formula, method, remark, result
Cd(0001) on TiTe2(0001), r2SCAN+rVV10, -, work of interfacial separation 0.609 J/m^2; shortest film–substrate distance 3.04 Å; ΔΦ (Cd relative to TiTe2) -1.08 eV
Al(110) on SrCN2(01-12), r2SCAN+rVV10, -, shortest film–substrate distance 2.00 Å; interface dipole potential 2.52 eV
F-43m CdTe(111)B on Fm-3m HfO2(111), r2SCAN+rVV10, -, work of interfacial separation 0.453 J/m^2; shortest film–substrate distance 2.15 Å; interface dipole potential -0.150 eV
NbGa3(101) on ScTaO4(010), r2SCAN+rVV10, -, shortest film–substrate distance 2.03 Å; interface dipole potential 1.10 eV
MgI2 on SnSe2, r2SCAN+rVV10, -, interface binding energy 10.3 meV Å⁻²; d_int 3.71 Å; interface dipole energy -0.0786 eV
"Ca3SiO(100) on Mg2Si(110), lattice match 2", r2SCAN+rVV10, -, work of interfacial separation 1.18 J/m^2; shortest film–substrate distance 2.94 Å; interface dipole potential -1.48 eV
BaNiO3(10-10)/hexagonal MoS2(0001), r2SCAN+rVV10 with HSE06 band edges, -, hole barrier from BaNiO3 into MoS2 -0.117 eV; electron barrier from MoS2 into BaNiO3 1.63 eV
TiAl(001) on cubic GaN(100), r2SCAN+rVV10, this method failed a lab check: work of separation, work of interfacial separation 6.62 J/m^2
amorphous Be0.9Y0.1O1.05 on 4H-SiC, r2SCAN with hybrid band edges, a learned potential made the glass; this method failed a lab check: barrier for electrons, electron barrier height 1.67 eV
ZnGeAs2(101) on hexagonal MoS2(0001), r2SCAN+rVV10, -, work of interfacial separation 0.219 J/m^2; shortest film–substrate distance 2.88 Å; interface dipole potential -0.0673 eV
"Au(110)/BaS3(100) interface, lattice match 3", r2SCAN+rVV10 with HSE06 band edges, this method failed a lab check: a barrier's change between two metals on one substrate, n-type Schottky barrier height 1.05 eV; p-type Schottky barrier height 1.40 eV
P63/mmc BaAgP(11-20) on P63/mmc Li3As(10-10), r2SCAN+rVV10, -, work of interfacial separation 1.20 J/m^2; shortest film–substrate distance 2.44 Å; interface dipole potential 0.358 eV